First-principles data

Within RPBE on r2SCAN geometries, dissolved Os in Ta2C (P-3m1) (rich limits set by the pure elements or spontaneous vacancies, ignoring other compounds) (remark: the same calculation in r2SCAN missed its lab check) is found to have an equilibrium Ea for Ta-vacancy-assisted diffusion from the ground-state site, Ta-rich of 7.87 eV and an activation energy for Ta-vacancy-mediated diffusion at equilibrium under C-rich conditions, referenced to the most stable site of 6.88 eV.
Al on Si's site near the interface of Si3N4 on the polar faces of Al0.25Ga0.75N (2.6 Å into the amorphous Si3N4 from interface 1, the metal face, (0001), of Al0.25Ga0.75N against Si3N4, at a site bonded to 4 N) was studied in HISS (remark: one site in one model; involves a charge at which the stack's own anions bond to each other; the defect moves or rebonds away from this site; not converged with the cell's size; the same calculation in HSE06 missed its lab check), where its trap energy ET − EV for the +2/+1 transition, with respect to the Al₀.₂₅Ga₀.₇₅N valence band equals 1.33 eV and its trap energy ET − EV for the +1/-1 transition, with respect to the Al₀.₂₅Ga₀.₇₅N valence band equals 1.61 eV.
Within r2SCAN, interstitial F at the coincidence interface of B20 CoSi(001) with bcc Ta(110) (most stable site, one solute atom per 1.15 nm², matched at 6:15 surface cells, rotated by 1°, Ta strained by 2.7% and -3.2%) (remark: an idealized interface, with no sites tried inside the Ta; r2SCAN probably overstates its magnetism; may not be fully relaxed; the host has moments that may be an artifact; the interface was relaxed in a higher electronic state) is found to have a smallest F-Ta spacing around the F solute of 2.09 Å, a QTAIM charge of the F solute of -0.86 e, a magnetic moment of the F solute (Hirshfeld) of 0.00 μB and a Voronoi atomic volume of segregated F of 12.5 Å³.
Within r2SCAN, an O atom (bonded to 2 Ga and 1 Zn; 2.64 Å from the defect) at an O vacancy with one H 2.1 Å away (charge -1; as H on metal; the missing O was bonded to 1 Ga and 3 Zn; the metals nearest to the vacant site are Ga at 1.7 Å, Zn at 1.8 Å, Zn at 2.0 Å, Zn at 2.6 Å and Zn at 2.7 Å) in InGaZnO₄ (amorphous, quench rate = 270 K/ps) (remark: such values missed their lab check; a learned potential made the glass; it may ionize in a larger cell; metals trap two of the electrons, and in HSE06 such forms are almost never as stable as charge +1; includes a lasting rearrangement of the glass) is found to have an oxygen-17 quadrupolar coupling C_Q of -4.50 MHz and an asymmetry parameter η of the electric field gradient tensor of 0.71.
the vapor-phase conversion of MoOF₄ and SiCl₄ into MoOClF₃ and SiCl₃F by exchange of ligands was studied in transition-state theory with Eckart tunneling on CCSD(T)//ωB97X-D3(BJ) (remark: not checked against measurements; part of the path wasn't followed, so the barrier may be higher; its basis overbinds saddles with such heavy atoms, so the barrier is probably too low), where its log₁₀ of the rate coefficient in cm³ molecule⁻¹ s⁻¹ at 100 °C in the high-pressure limit equals -25.0, its log₁₀ of the rate coefficient in cm³ molecule⁻¹ s⁻¹ at 200 °C in the high-pressure limit equals -22.8, its log₁₀ of the rate coefficient in cm³ molecule⁻¹ s⁻¹ at 300 °C in the high-pressure limit equals -21.4 and its log₁₀ of the rate coefficient in cm³ molecule⁻¹ s⁻¹ at 400 °C in the high-pressure limit equals -20.4.
Within RPBE on rescaled r2SCAN geometries, one O atom captured by the Mo monovacancy in MoSi₂ (I4/mmm, #139) (O neighboring 3 Si, incl. Mo vacancy formation, μ_O from H₂O with H₂ as product, μ_Mo from pure Mo) (remark: not checked against measurements; vacancy energies converge slowly with the cell's size in this crystal) is found to have a heat of solution without zero-point correction of 4.34 eV and a solution energy including r2SCAN zero-point energy of 4.13 eV.
Within RPBE, V_O near the interfaces of SiO₂ on the two polar faces of 4H-SiC (1.2 Å into the amorphous SiO2 from interface 2, the C face, (000-1), of 4H-SiC against SiO2, total charge 0, reaction: among the atoms of Si-Si + H2, a step that breaks H-H and forms Si-H and Si-H) (remark: one path at one site in one model; not checked against measurements) is found to have a ΔE = E_final − E_initial of -1.43 eV.
Within PBEsol, volume diffusion of hydrogen in tungsten (remark: the same calculation in r2SCAN missed its lab check) is found to have a Qd, including any defect formation of 0.21 eV.
one Fe atom adsorbed on α-cristobalite SiO₂(101) with a surface F density of 4.9 nm⁻² (unreacted with the surface) was studied in rev-vdW-DF2 (remark: the same calculation in r2SCAN+rVV10 missed its lab check), where its binding energy relative to the free atom (positive = bound) equals 0.16 eV.
Within rev-vdW-DF2, an ordered monolayer of the carboxylic acid C12H24O2 (R-COOH → RCOO* + H*, R = undecyl, H* on a surface anion) on clean rutile TiO₂(110) slab (Γ = 2.61 molecules nm⁻², 1/cell) (remark: this kind of calculation missed its lab check; sensitive to the slab's thickness; such tilts were far too large) is found to have a chain tilt with respect to the substrate normal of 64 deg.
Within B3LYP-D4/C-PCM, the second intermediate in the aqueous oxidation of the Si-As bond of SiH2(OH)-AsH2 (a cluster model of arsenic-doped silicon) by H2O2 with HCl (3 further explicit waters, etchant at 1 mol/L, its parts already together, multistep oxidation; at this point: adduct) is found to have a Si–As_LG distance (LG: leaving group) of 2.386 Å.
Ni₃Al (Pm3̄m, #221) (L1₂, sheared along [1̄1̄2] on (111), normal and other shear stresses relaxed) was studied in PBEsol, where its minimum eigenvalue of the acoustic tensor at 14% shear strain equals 0.3 GPa.
the gas-phase ligand exchange Ti(CH3)Cl3 + SiH2Cl2 → TiHCl3 + SiHCl2CH3 was studied in transition-state theory with Eckart tunneling on PW6B95-D3(BJ)//ωB97X-D3(BJ) (remark: not checked against measurements), where its log₁₀ of the rate coefficient in cm³ molecule⁻¹ s⁻¹ at 100 °C in the high-pressure limit equals -28.8, its log₁₀ of the rate coefficient in cm³ molecule⁻¹ s⁻¹ at 200 °C in the high-pressure limit equals -26.1, its log₁₀ of the rate coefficient in cm³ molecule⁻¹ s⁻¹ at 300 °C in the high-pressure limit equals -24.3 and its log₁₀ of the rate coefficient in cm³ molecule⁻¹ s⁻¹ at 400 °C in the high-pressure limit equals -23.1.
The reaction Si-N + HCl → Si-Cl + H-N of one molecule with one Si-N bond in a-Si₄O₅N₂ (one typical 1.73 Å Si–N bond, bonded neighbours: 2 O and 2 N for the target Si, 3 Si for the outgoing N, whose back-bonds lie at 107° and 129° to the bond) was studied in PBE0-D3(BJ) on r2SCAN+rVV10 geometries (remark: a learned potential made the glass), where its computed gamma-point energy gap of the simulation cell before exposure to the molecule equals 6.73 eV and its computed HOMO–LUMO gap of the reactant-complex cell at Γ equals 6.75 eV.
N_O-F_O in monoclinic ZrO₂ (charge -1, spin 1/2, on the O site with 4 Zr at a mean 2.21 Å and the O site with 3 Zr at a mean 2.09 Å, about C1 symmetry, nucleus: Zr with 6 O at 2.10 to 2.30 Å and 1 F at 2.18 Å, with the most spin) was studied in PBEsol on HSE06 geometries (remark: hardly checked against measurements for such a metal; the orbital term is left out, and may be large; the isotropic part lacks core polarization), where its ⁹¹Zr dipolar hyperfine term T (A∥ = a_iso + 2T) equals -8.58 MHz.
Within r2SCAN with half a core hole, a random O atom in amorphous In-Ga-Zn oxide (In:Ga:Zn = 1:3:6) (defect-free) (remark: such values missed their lab check; a learned potential made the glass) is found to have a mean O K-edge absorption threshold energy over the 6 sites coordinated to 1 In and 3 Zn (defined at 0.25 Mb, 1 eV broadening, energy axis calibrated on the measured ZnO peak) of 531.76 eV, an onset energy E_onset of the O K absorption edge at 0.25 Mb (average of the 3 sites with a first coordination shell of 4 Zn, 1 eV broadening, calibrated against the measured ZnO peak) of 532.12 eV, a centre of gravity of the oxygen K-edge absorption spectrum over 528–548 eV, with 1 eV broadening and calibration to the measured peak of ZnO, averaged across 64 sites of 538.92 eV, an O K-edge absorption centroid (528–548 eV, 1 eV broadening, calibrated to the measured ZnO peak, minimum over 64 sites) of 538.35 eV, a spectral centre of mass of the O K-edge absorption (528 to 548 eV, 1 eV smearing, calibrated using the measured peak of ZnO, maximum among 64 sites) of 539.44 eV and a 1σ(E_centroid) for O K-edge XAS over 64 sites of 0.24 eV.